First-principles data

Crystal & Space group & System & Theory & Calculated band gap [eV] \\
\hline
tetragonal Ir$_2$CoNi(100) surface & I$\bar{4}$m2, no. 119 & 7.2 Å film & HSEsol & 0.0 \\
orthorhombic TiNiP & Pnma, no. 62 & - & WC & 0.0 \\
GaCl & C2/m & - & HSE06+D3 & 1.3 \\
tetragonal Zr$_4$WZn$_3$(110) surface & P4/mmm, no. 123 & 4.7 Å film & HSE06 & 0.0 \\
monoclinic NiRhCo$_8$Pt & Cm, no. 8 & - & HSE06 & 0.0 \\
Li3NdBi2 & P-3m1 & - & WC & 0.0 \\
Sr$_4$Sb$_2$N & - & (100) film, about 10 Å thick (on the ordered crystal's own axes), with Bi for the outermost Sb & HSEsol+SOC & 0.0 \\
tetragonal Ti$_4$VGe$_3$(101) surface & I4/mcm, no. 140 & 11.1 Å film & HSE12s & 0.0 \\
trigonal Sc$_6$Pb$_2$S & P$\bar{3}$m1, no. 164 & - & LDA (VWN) & 0.0 \\
InGaSSe & Pmn21 & - & SCAN & 1.2 \\
cubic PtGaGe(110) surface & F$\bar{4}$3m, no. 216 & 4.2 Å film & r²SCAN & 0.0 \\
rhombohedral In$_3$Al$_2$P$_4$Sb(11$\bar{2}$0) surface & R3m, no. 160 & 6.2 Å film & LDA & 0.4 \\